Compound	Symmetry	Theory	Remark	Result	measured
CrB-type ScSi	Cmcm	DFT (r2SCAN)	-	magnetic moment 0.00 μB per atom	-
ordered In0.5Al0.5BO3	R-3	DFT (r2SCAN)	-	magnetic moment 0.00 μB per atom	-
Cd2Tm	P6/mmm	DFT (r2SCAN)	4f moments left out	magnetic moment 0.00 μB per atom	-
WBaO4	I4_1/amd	hybrid DFT (HSE06)	-	formation enthalpy -2.67 eV/atom	WBaO4 (I41/a): formation enthalpy -407 kcal/mol (298 K)
RuYSb	F-43m	DFT (r2SCAN)	-	calculated density 7.51 g/cc; energy relative to the most stable decomposition products 380 meV per atom; cohesion energy 4.87 eV/atom; DOS at the Fermi level 1.36 per eV per atom	-
PdNaK	Pnma	DFT (r2SCAN)	-	formation enthalpy 0.05 eV/atom	-
BeHCl	P2_1/c	hybrid DFT (HSE06)	-	calculated minimum direct band gap 6.79 eV	-
ordered Rb0.5Li0.5LuO2	R-3m	r2SCANh	-	formation enthalpy -3.02 eV/atom	-
TbSF	P4/nmm	DFT-PBE	-	formation enthalpy -3.01 eV/atom	-
VTiO2	R-3m	DFT (r2SCAN)	-	G 85 GPa; E-modulus 224 GPa	-
K4CO5	P2_1	DFT (r2SCAN)	-	calculated minimum direct band gap 2.93 eV	-
Re8Cu3Li5O32	P2/m	DFT (r2SCAN)	-	formation enthalpy -1.77 eV/atom	-